Simulation summary

Compound & Space group & System & Functional & Result \\
\hline
CuCdHgGaSe4 & I-4 & - & hybrid DFT (HSE06) & calculated band gap 0.90 eV \\
ZnAl2B6 & P6/mmm & P6/mmm order with 50% unlike pairs & DFT (r2SCAN) & lattice constant a 5.220 Å; lattice constant c 3.288 Å; density 3.942 g/cm³; mean distance to the nearest neighbour 1.941 Å \\
β-Cr2N & P-31m & - & r²SCAN+rVV10 & density of states within about 0.2 eV of the Fermi level 0.979 states/eV per atom \\
Sc3TiPd4 & I4/mmm & -2% biaxial strain in the (001) plane & DFT (r2SCAN) & strain normal to the (001) plane 2.784 % \\
SnHfMoS6 & P3m1 & at 4 GPa & HISS & density of states within about 0.2 eV of the Fermi level 0.135 states/eV per atom \\
AgMnF3 & Pm-3m & - & PBEsol+DMFT & largest lasting moment of a d shell in the paramagnet 4.890 μB; largest instantaneous moment of a d shell 4.901 μB \\
FeCo2Ga4 & I4/mmm & +1.2% biaxial strain in the (001) plane & PET-OMat-S (machine-learned potential) & volume 13.6 Å³ per atom \\
Au3NbS3Se & R3m & - & DFT (PBEsol) & elastic Debye temperature 196.2 K \\